| compound | space group | system | functional | remark | result | lab value |
|---|---|---|---|---|---|---|
| IrWO₄ | P2₁/c, #14 | - | MACE-MPA-0 (machine-learned potential) | - | B0 234 GPa | - |
| rock-salt LiF | - | (001) facet, t_film = 9.8 Å | DFT-PBE | - | electron affinity 0.8 eV | LiF (Fm-3m): electron affinity 1 eV (nanostructure, 15 nm nanocrystalline film on Si(001), not epitaxial, (e) |
| Mo₂W₃Ge₄Si₆ | I4mm, #107 | As-on-Ge substitution (site 1 of 4), x_As = 25% | DFT (LDA) | - | density of states within about 0.4 eV of the Fermi energy 0.265 states/eV per atom | - |
| GaN | - | (110) slab, ~8 Å thick, outermost Ga replaced by Al | HSE06@PBE | - | electron affinity 3.3 eV | - |
| TiAu₂MgGe₂ | R3m, #160 | - | RPBE | - | computed band gap 0.2 eV | - |
| SnLa₂ | P6₃/mmc, #194 | (101̄0) facet, t_film = 4.9 Å | DFT-PBE | - | workfunction 3.1 eV | - |
| Bi₃SbSeTe₅ | Cm, #8 | (010) facet, t_film = 4.3 Å | DFT-PBE | - | computed lowest direct band-gap energy E_dir 1.479 eV | - |
| MgZnSi2O6 | R3 | neutral O vacancy (next to 2 Si and 1 Zn), 40-atom cell, from the pure elements | DFT-PBEsol | - | formation energy E_f 5.5 eV | - |
| VSi₂ | - | (0001) slab, with a thickness of about 8 Å | DFT (LDA) | - | density of states within about 0.2 eV of the Fermi energy 0.905 states/eV per atom; spin polarization ratio near the Fermi energy -0.94 %; highest spin magnetic moment among all atomic sites 0.396 μ_B | - |
| chalcopyrite NaPN₂ | - | (110) facet, t_film = 7.0 Å | DFT (LDA) | - | electron affinity 2.6 eV | - |
| PbO | Pmn2₁, #31 | nanosheet, 1-layer | rev-vdW-DF2 | - | E_form -1.2 eV/atom | - |
| ScBi2SbTe6 | Cm | sheet, 2 layers | WC | doubtful | ionization energy 4.4 eV | - |
| Co2FeSi | Fm-3m | (110) surface, 5.9 Å film | DFT-PBEsol | - | nearest-neighbor distance averaged over all atoms 2.365 Å; film thickness (nucleus to nucleus) 4.046 Å; shortest interatomic distance 2.317 Å | - |
| CoMo₃B₃ | Cmcm, #63 | Pd-on-Co substitution, on 1 of 6 sublattice sites | DFT-PBEsol | - | density of states within about 0.4 eV of the Fermi energy 0.455 states/eV per atom | - |
| SnGe2S4O2 | P1 | - | DFT-PBEsol | - | cell volume per atom 21 Å3/atom | - |
| PbAl | C2/m, #12 | (100) facet, t_film = 21.1 Å | BLYP | doubtful: it includes the strain energy of another functional's geometry | surface energy σ 0.1 J/m² | - |